First-principles data

At the r2SCAN+rVV10 level, K2HgSiTe4 [I-42m] shows a B0 of 22 GPa.

At the r2SCAN level, CeFeGe2 [P-1] shows an E_form of -0.51 eV/atom.

At the r2SCAN level, a (101)-oriented Pt2Ge surface [I4/mmm] shows a work function φ of 5.06 eV.

At the r2SCAN level, Ba2Mg4Ge3 [P-62m] shows an E_form of -0.55 eV/atom.

At the r2SCAN+U level, NiMnAl2O6 [R3] shows a net magnetic moment μ of 0.10 μB/atom.

According to r2SCAN+rVV10, InZr3Te6 [P-31m] has a mass density of 5.64 g cm⁻³, an atomisation energy per atom of 4.47 eV/atom and an electronic DOS g(EF) of 0.362 per eV per atom.

At the r2SCAN level, FeTiN2 [R3m] shows a theoretical bandgap of 0.00 eV.

According to r2SCAN, MgBeF4 [Ia-3d] has a net magnetic moment μ of 0.00 μB/atom.

According to HSE06, K2LiVSe4 [Fddd] has a theoretical direct band gap of 2.03 eV and a theoretical SOC-corrected band gap of 2.01 eV.

At the r2SCAN level, ordered Mg0.25Cd0.25Zn0.5Te [I-42m] shows an E_form of -0.68 eV/atom.

According to r2SCAN, CsInH4 [Pnma] has a net magnetic moment μ of 0.00 μB/atom.

According to r2SCAN, a (10-10)-oriented Li7ZnP surface [P3m1] has a surface energy σ of 0.57 J/m^2.

According to r2SCAN, TeSeO4 [Ima2] has a B0 of 35 GPa.

At the the study of a defect (r2SCAN+rVV10, against HSE06's band edges) level, indium-site cadmium in chalcopyrite lithium indium disulfide shows a defect formation enthalpy at mid-gap EF under the growth conditions most favourable to the defect of 0.46 eV.

At the HSE06 level, Mg2Ge3As2Te [P-4m2] shows a theoretical bandgap of 0.28 eV.

At the r2SCAN level, Hf9Hg5C8 [C2/m] shows a mass density of 12.88 g cm⁻³, a decomposition energy ΔEd (compound minus competing phases) of 14 meV atom⁻¹, an atomisation energy per atom of 6.29 eV/atom and an electronic DOS g(EF) of 0.28 per eV per atom.